Computed values

At the HSE06 level, Al on Si's site in β-Si3N4 (P63/m) (neutral, 1 unpaired electron) (remark: its small supercell probably lowers the symmetry) shows an Al self-force constant along the softest principal axis of 17.8 eV/Å², a middle eigenvalue of the on-site force-constant matrix of Al of 27.7 eV/Å² and an on-site spring constant k_max of aluminum in the direction of greatest stiffness of 31.2 eV/Å².

According to HSE06, an Al interstitial (Al_i) in corundum-type Ga2O3 (charge state +3) has an Al self-force constant along the softest principal axis of 19.7 eV/Å², a middle eigenvalue of the on-site force-constant matrix of Al of 19.7 eV/Å² and an on-site spring constant k_max of aluminum in the direction of greatest stiffness of 33.5 eV/Å².